First-principles data

compound	space group	case	functional	remark	result
CaSi2	R-3m	interstitial N next to a vacancy of Ca, in a hole beside the vacant site	DFT (r2SCAN)	not checked against measurements; probably only metastable against splitting into two defects	ΔE_f relative to the most stable N site (Ca-rich limit set by E_f = 0 for a native defect) 3.50 eV; ΔE_f relative to the most stable N site (Si-rich limit set by E_f = 0 for a native defect) 0.69 eV; formation energy relative to the most stable N site, at the midpoint of the chemical potential range 2.09 eV
Al8Mo3	C2/m	interstitial N next to a vacancy of Al, vacancy on the 4i Al site whose nearest neighbor is Al at 2.68 Å, cell with β = 101°	RPBE	not checked against measurements	ΔE_f relative to the most stable N site (Al-rich limit set by E_f = 0 for a native defect) 2.06 eV; ΔE_f relative to the most stable N site (Mo-rich limit set by E_f = 0 for a native defect) 0.93 eV; formation energy relative to the most stable N site, at the midpoint of the chemical potential range 1.38 eV